Task: estimate the DFT (r2SCAN) result for In8Ga3N11 (space group P21).
Answer: electronic permittivity by r2SCAN 7.70

Q: What does DFT (r2SCAN) give for ordered AlSb<sub>0.75</sub>As<sub>0.25</sub> (space group #215)?
A: The electronic permittivity by r2SCAN is 9.79.

Q: What does DFT (r2SCAN) give for Cd<sub>3</sub>Cs<sub>2</sub>S<sub>4</sub> (space group #68)?
A: The electronic permittivity by r2SCAN is 4.40.

Q: What does DFT (r2SCAN) give for BeCaSi<sub>2</sub>C<sub>3</sub> (space group #194)?
A: The electronic permittivity by r2SCAN is 7.86.

Q: What does DFT (r2SCAN) give for OsSbS (space group #43)?
A: The electronic permittivity by r2SCAN is 17.01.

Q: What does DFT (r2SCAN) give for ZnIn2GeN4 (space group Pmn21)?
A: The electronic permittivity by r2SCAN is 6.71.

Q: What does DFT (r2SCAN) give for LaTeCl (space group #62)?
A: The electronic permittivity by r2SCAN is 7.40.

Q: What does DFT (r2SCAN) give for MgCN<sub>2</sub> (space group #122)?
A: The electronic permittivity by r2SCAN is 4.60.

Task: estimate the DFT (r2SCAN) result for Ta<sub>2</sub>BaO<sub>6</sub> (space group #63).
Answer: electronic permittivity by r2SCAN 4.70

Q: What does DFT (r2SCAN) give for NdCsS<sub>2</sub> (space group #166)?
A: The electronic permittivity by r2SCAN is 4.66.

Task: estimate the DFT (r2SCAN) result for Bi<sub>5</sub>La<sub>3</sub>O<sub>8</sub>I<sub>4</sub>Cl<sub>4</sub> (space group #25).
Answer: electronic permittivity by r2SCAN 5.35

Task: estimate the DFT (r2SCAN) result for Cd<sub>2</sub>Ca<sub>3</sub>As<sub>2</sub>Se<sub>2</sub> (space group #58).
Answer: electronic permittivity by r2SCAN 7.44

Task: estimate the DFT (r2SCAN) result for SnMgO<sub>3</sub> (space group #163).
Answer: electronic permittivity by r2SCAN 3.61

Q: What does DFT (r2SCAN) give for B1 BaO?
A: The electronic permittivity by r2SCAN is 3.88.
When it is measured, the electronic permittivity is 3.9 (from n squared).

Q: What does DFT (r2SCAN) give for CuYI<sub>4</sub> (space group #12)?
A: The electronic permittivity by r2SCAN is 4.57.

Q: What does DFT (r2SCAN) give for Ag<sub>3</sub>PSe<sub>4</sub> (space group #31)?
A: The electronic permittivity by r2SCAN is 8.21.